Computed values

bare (0001) face of ruthenium, bis(ethylcyclopentadienyl)ruthenium adsorbed on a full inhibitor layer of benzotriazole (bound by benzotriazole → C6H5N3*; 1.9 per nm²), less one molecule per cell,, cell footprint 1.57 nm² / r2SCAN+rVV10 / shortest distance from the molecule's C to the surface's Ru: 2.17 Å / shortest distance from the molecule's Ru to the surface's Ru: 2.56 Å / height of the precursor's Ru above the undisturbed layer's top heavy atom: -0.1 Å / net Bader charge of the adsorbed molecule: -0.42 e
aqueous conversion of [Fe(C3H2O4)(OH)(H2O)3] (octahedral, sextet, ligand bound by 2 carboxyl O) to [Fe(C3H2O4)(OH)(H2O)2] (trigonal bipyramidal, sextet, ligand bound by 2 carboxyl O), balanced by liquid water; ligand, in any protonation state: malonate / PBE0-D3(BJ)/SMD//B3LYP-D4 with no outer waters (remark: not checked against measurements) / standard Gibbs energy change at 25 °C: -1.8 kJ/mol
gas-phase reaction YCp2(OEt) → YCp2 + OEt / a collision-limit estimate on CCSD(T)//PBE0-D3(BJ) (remark: not checked against measurements; the program warned about an electronic state) / log10 of an upper bound on the high-pressure rate constant in s⁻¹ (200 °C): -34.3 / log10 of an upper bound on the high-pressure rate constant in s⁻¹ (300 °C): -24.9 / log10 of an upper bound on the high-pressure rate constant in s⁻¹ (400 °C): -18.2
the gas-phase ligand exchange B(CH3)3 + Si2H6 → BH(CH3)2 + CH3SiH2SiH3 / ωB97X-D3(BJ) / activation entropy at 298 K and 1 bar (from separated reactants, singlet path): -180.6 J/(mol K) / zero-point contribution to the activation enthalpy (from separated reactants, singlet path): 18.7 kJ/mol
dissociation of adsorbed AlH(CH3)2I into adsorbed AlH(CH3)I and CH3 on the Al-terminated Al3Ti(110) surface / optB88-vdW//rev-vdW-DF2 (remark: this method puts whole depositions too far uphill; a bond is so stretched that an adsorbate may be little more than its pieces) / reaction energy (each species adsorbed separately): -0.03 eV
the gas-phase dissociative electron attachment e⁻ + AsH(iPr) → AsH + iPr⁻ / PBE0-D3(BJ)//ωB97X-D3(BJ) (remark: not checked against measurements) / thermochemical threshold energy at 0 K: 2.65 eV
bare (110) face of tungsten, reaction Hf(NMe2)4 → Hf(NMe2)3* + NMe2* (Hf(NMe2)4 = tetrakis(dimethylamido)hafnium) at a full inhibitor layer of butylphosphonic acid (bound by BuPO3H2 → PC4H10O3* + ½ H2; 5.4 per nm²), lateral cell area 1.48 nm², under 10 Pa of gas / transition-state theory on r2SCAN+rVV10 (remark: not checked against measurements; a structure isn't fully relaxed; a surface atom is drawn up, over an unknown barrier; from a constrained structure, not a true saddle; its electronic state is in doubt; the final products' energy is unknown; the inhibitors move aside, over an unknown barrier; with estimated vibrations) / log10 of the net rate per site in s⁻¹, ignoring competing reactions (150 °C): -143.8 / log10 of the net rate per site in s⁻¹, ignoring competing reactions (250 °C): -117.7 / log10 of the net rate per site in s⁻¹, ignoring competing reactions (350 °C): -99.9
gas-phase reaction SnHEt3 → SnEt3 + H / CCSD(T)//PBE0-D3(BJ) / bond dissociation enthalpy at 298 K: 318.5 kJ/mol
gaseous MoH2Cl, name: chlorodihydridomolybdenum / ωB97X-D3(BJ) / Hirshfeld charge on the Mo atom: 0.50 e / Hirshfeld charge on each H atom: -0.14 e / Hirshfeld charge on the Cl atom: -0.23 e / Hirshfeld spin population on the Mo atom: 2.85 / Hirshfeld spin population on each H atom: 0.01 / Hirshfeld spin population on the Cl atom: 0.12
cubic lanthanum hexaboride (LaB6) (space group Pm-3m, no. 221), cell and coordinates from the r²SCAN meta-GGA / r2SCAN + spin-orbit coupling / mean Fermi velocity: 10.4 ×10⁵ m/s
3C-silicon carbide (space group F-43m, no. 216), Co on the C site / DD-RSH-CAM (remark: less sure for a partly filled d or f shell; a lower state may be missing; this method missed its lab check) / transition level above valence band (+3/+2): 0.66 eV / transition level below conduction band (+3/+2): 1.79 eV / transition level above valence band (+2/+1): 1.54 eV / transition level below conduction band (+2/+1): 0.90 eV
bilayer of α-In2Se3-type In2S3 (fourfold side up) on α-In2Se3-type In2S3 (fourfold side down) sliding from AbBcA BaCcB to AbBcA CbAaC stacking, site order: bottom to top, uppercase = anion / LDA (remark: not checked against measurements; a layer's own planes slip at some shifts, so it may keep its form only by symmetry) / energy of a shear domain wall (Frenkel-Kontorova model): 0.752 eV/nm / energy of a tensile domain wall (Frenkel-Kontorova model): 1.375 eV/nm / width of a tensile domain wall (Frenkel-Kontorova model): 5.93 nm